Calculated properties

Compound, System, Functional, Remark, Molecular adsorption energy (negative if bound) [eV]
a-SiO₂ with a surface OH coverage of 4.1 per nm², "HfI4 adsorbed on a full inhibitor layer of butylphosphonic acid (bound by BuPO3H2 + OH* → PC4H10O3* + H2O; 3.4 per nm²), lateral cell area: 1.45 nm²", optB88-vdW//r2SCAN+rVV10, not checked against measurements; one patch of a glass that a learned potential made; the slab has a lower form, -1.69
bare W(110), "MoF6 adsorbed on a full inhibitor layer of 3-hexyne (bound by hexyne → C6H9* + ½ H2; 3.4 per nm²), 1.48 nm² cell", rev-vdW-DF2//r2SCAN+rVV10, "not checked against measurements; the adsorbed precursor is ionized, so this holds only at about one per cell", -1.10